Q: What does r2SCAN with spin-orbit coupling give for PbF$_{3}$ in #31?
A: The VBM spin splitting (r2SCAN) is 2 meV, the r2SCAN spin splitting at the conduction band minimum is 0.000 meV, the linear spin-splitting coefficient at the conduction band minimum (r2SCAN) is 0.14 eV Å, the r2SCAN Rashba fraction of the CBM spin texture is 2 % and the uniaxial spin fraction at the CB edge (r2SCAN) is 64 %.

Q: What does r2SCAN with spin-orbit coupling give for InClF2 in C2221?
A: The VBM spin splitting (r2SCAN) is 0.000 meV, the linear-in-k spin-splitting parameter of the valence band edge from r²SCAN is 0.02 eV Å, the Rashba character of the spin texture around the valence band maximum in r²SCAN is 0.00 %, the r2SCAN spin splitting at the conduction band minimum is 0.000 meV and the linear spin-splitting coefficient at the conduction band minimum (r2SCAN) is 0.01 eV Å.

Task: estimate the r2SCAN with spin-orbit coupling result for Mg$_{11}$RuW$_{12}$O$_{48}$ in #3.
Answer: VBM spin splitting (r2SCAN) 0.000 meV, linear-in-k spin-splitting parameter of the valence band edge from r²SCAN 0.05 eV Å, Rashba character of the spin texture around the valence band maximum in r²SCAN 15 %, r²SCAN VB-edge uniaxial spin fraction 54 % and overall uniaxial spin fraction at the valence band maximum in r²SCAN 54 %

Task: estimate the r2SCAN with spin-orbit coupling result for Zn$_{5}$In$_{4}$As$_{4}$Te$_{5}$ in #44.
Answer: VBM spin splitting (r2SCAN) 0.000 meV, linear-in-k spin-splitting parameter of the valence band edge from r²SCAN 0.05 eV Å, Rashba character of the spin texture around the valence band maximum in r²SCAN 0.00 %, r2SCAN spin splitting at the conduction band minimum 0.000 meV and linear spin-splitting coefficient at the conduction band minimum (r2SCAN) 0.01 eV Å